Computed values

MoOI_ads on molybdenum (111) by r2SCAN+rVV10//rev-vdW-DF2 (remark: the same calculation in rev-vdW-DF2 missed its lab check) -> chemisorption or physisorption energy (negative if bound) -7.44 eV, formation energy (reference phases: Mo(s), HI(g), H2O(g), H2(g)) -4.21 eV
gas-phase dissociation BMe2Cl → BMe2 + Cl by B2GP-PLYP-D3(BJ)//ωB97X-D3(BJ) (remark: not checked against measurements) -> ΔE_diss(0 K) 5.28 eV
an adlayer of atomic H on Si-terminated ZrSi2(021) (axes c < a < b), 0.92 nm² cell by rev-vdW-DF2 -> work function at a coverage of 8.7 per nm² 4.49 eV, Δq_Bader per adsorbate (mean, negative for electron gain) at 8.7 nm⁻² -0.62 e, work function at a coverage of 13.1 per nm² 4.51 eV, Δq_Bader per adsorbate (mean, negative for electron gain) at 13.1 nm⁻² -0.62 e, work function at a coverage of 17.5 per nm² 4.39 eV, Δq_Bader per adsorbate (mean, negative for electron gain) at 17.5 nm⁻² -0.61 e
clean (0001) facet of Ru, reaction C2F3O2* → C2F3O* + O* at a full inhibitor layer of CF3COOH (bound by CF3COOH → C2O2F3* + ½ H2; 6.3 per nm²), 1.57 nm² of surface per supercell by optB88-vdW//r2SCAN+rVV10 (remark: r2SCAN+rVV10 missed its lab check on layers' densities and losses) -> activation energy Ea 1.33 eV
gold [Fm-3m, no. 225], Au-site Ga at the energy barrier top for 1/6[11-2] shear on (111) by DFT-r2SCAN -> QTAIM charge of Ga in the site adjacent to the fault plane 0.74 e, nearest-neighbour distance of Ga at the site closest to the fault plane 2.781 Å, Bader charge of Ga far from the fault 0.73 e, shortest bond length of Ga in the bulk-like region away from the fault 2.888 Å, relaxation volume at a bulk-like site far from the fault plane -1.5 Å³
aluminum [Fm-3m, no. 225], Br at a substitutional site (Br_{Al}) by PBEsol + defect scattering theory -> residual resistivity per atomic percent in the dilute limit 4.08 μΩ cm per at.%
Ru_4/ML-WS2 (ML = monolayer), lowest-energy structure found, unreacted with the surface by DFT-PBEsol (remark: the same calculation in r2SCAN+rVV10 missed its lab check; rests on an intact structure that is metastable against reacting with the surface) -> fragmentation energy into adsorbed clusters of 2 and 2 atoms 3.04 eV
CH2CHCH2 on the silicon-terminated PtSi(011) surface, Miller index referred to axes b < a < c by optB88-vdW//rev-vdW-DF2 (remark: the same calculation in rev-vdW-DF2 missed its lab check) -> energy of formation from CH4(g) and H2(g) 1.76 eV